DFT results

compound, case, theory, remark, energy relative to 0.75 perovskite SrTiO3 + 0.25 perovskite NaTaO3 [meV per formula unit]
perovskite SrTiO3 with 2 Na for Sr and 2 Ta for Ti in 8 formula units, "one quasi-random cell, stress-free", r2SCAN+rVV10, not checked against measurements, 66.8